PBEsol ΔSCF on r2SCAN+rVV10 geometries predicts that an O atom (bonded to Mo, and to Al of the surface; one of 2 alike) of intact adsorbed MoO2Cl2 on AlN(0001) with 75% F coverage relative to the top-layer Al sites (at a coverage of 1.00/nm²) (remark: not checked against measurements; the slab has an unscreened polarization field; a bond of the surface opens) has an E$_B$(O 1s) − E$_B$(O 1s, O bonded to Mo in MoO$_2$Cl$_2$ gas) of 0.19 eV. DD-r2SCAN gives the C–C complex (C$_\text{Si}$–C$_\text{Si}$) in low quartz (SiO$_2$) (most stable geometry for each charge state) (remark: depends on the cell's size; the pair may not be bound; not checked against measurements) a transition level ε(0/+) measured from the VBM of 4.39 eV, a rate of change with pressure of E$_T$ − E$_V$ for the (+1/0) level of -245 meV/GPa and a pressure coefficient of E$_C$ − ε(+1/0) of 374 meV/GPa. HSE06 on r2SCAN geometries gives a Ga atom (bonded to 5 O; 2.58 Å from the defect) at interstitial H (charge -1; as a hydroxyl; nearest metals Ga at 2.4 Å, Ga at 2.6 Å, Ga at 2.8 Å, Ga at 2.9 Å and Ga at 3.1 Å) in amorphous Ga-Zn-O with Ga:Zn = 2:1 (remark: such values missed their lab check; a learned potential made the glass; metals trap two of the electrons) a ⁷¹Ga NMR quadrupolar coupling parameter C_Q of -17.3 MHz. r2SCAN on HSE06 geometries gives the Y–Mg complex (Y$_\text{Hf}$–Mg$_\text{Hf}$) in monoclinic HfO$_2$ (charge 0, spin 1/2, about C1 symmetry, nucleus: Mg with 6 O at 1.98 to 2.30 Å, part of the defect, 2.3 Å from the atom with the most spin) (remark: the isotropic part lacks core polarization) an isotropic part of the ²⁵Mg hyperfine tensor of 0.65 MHz and a b(²⁵Mg) = (A∥ − a)/2 of -0.24 MHz.